DFT results

## MoAl2 [Cmcm]
DFT (r2SCAN) results
plasma frequency: 1.89 eV
rms Fermi velocity: 2.66 ×10⁵ m/s
resistivity times mean free path: 39.9 ×10⁻¹⁶ Ω m²
lowest plasma frequency: 1.69 eV
highest plasma frequency: 2.05 eV
resistivity times mean free path along best axis: 36.9 ×10⁻¹⁶ Ω m²

## PtCu2Ga2 intermetallic [C2/m]
DFT (r2SCAN) results
plasma frequency: 6.48 eV
rms Fermi velocity: 9.01 ×10⁵ m/s
resistivity times mean free path: 11.3 ×10⁻¹⁶ Ω m²
lowest plasma frequency: 5.64 eV
highest plasma frequency: 7.55 eV
resistivity times mean free path along best axis: 8.43 ×10⁻¹⁶ Ω m²

## Ca2Sc4Bi3O2 [I4/mmm]
DFT (r2SCAN) results
plasma frequency: 1.95 eV
rms Fermi velocity: 3.21 ×10⁵ m/s
resistivity times mean free path: 45.0 ×10⁻¹⁶ Ω m²
lowest plasma frequency: 0.56 eV
highest plasma frequency: 2.35 eV
resistivity times mean free path along best axis: 30.9 ×10⁻¹⁶ Ω m²

## manganese iridium silicide (Mn3IrSi) [P2_13]
DFT (r2SCAN) results
plasma frequency: 1.95 eV
rms Fermi velocity: 2.21 ×10⁵ m/s
resistivity times mean free path: 31.4 ×10⁻¹⁶ Ω m²
spin polarisation of current: 10 %

## MoNiPt2 intermetallic [Pmmm]
DFT (r2SCAN) results
plasma frequency: 6.09 eV
rms Fermi velocity: 5.25 ×10⁵ m/s
resistivity times mean free path: 7.30 ×10⁻¹⁶ Ω m²
lowest plasma frequency: 4.98 eV
highest plasma frequency: 7.30 eV
resistivity times mean free path along best axis: 5.35 ×10⁻¹⁶ Ω m²

## technetium silicide (Tc5Si3) [I4/mcm]
DFT (r2SCAN) results
plasma frequency: 2.92 eV
rms Fermi velocity: 2.32 ×10⁵ m/s
resistivity times mean free path: 14.5 ×10⁻¹⁶ Ω m²
lowest plasma frequency: 2.47 eV
highest plasma frequency: 3.67 eV
resistivity times mean free path along best axis: 10.3 ×10⁻¹⁶ Ω m²

## Sr2Mg3Ag2 [C2/m]
DFT (r2SCAN) results
plasma frequency: 4.49 eV
rms Fermi velocity: 6.76 ×10⁵ m/s
resistivity times mean free path: 17.8 ×10⁻¹⁶ Ω m²
lowest plasma frequency: 3.77 eV
highest plasma frequency: 5.28 eV
resistivity times mean free path along best axis: 13.8 ×10⁻¹⁶ Ω m²

## Zr6CO2N3 [C2/m]
DFT (r2SCAN) results
plasma frequency: 4.88 eV
rms Fermi velocity: 5.63 ×10⁵ m/s
resistivity times mean free path: 12.6 ×10⁻¹⁶ Ω m²
lowest plasma frequency: 4.39 eV
highest plasma frequency: 5.53 eV
resistivity times mean free path along best axis: 10.3 ×10⁻¹⁶ Ω m²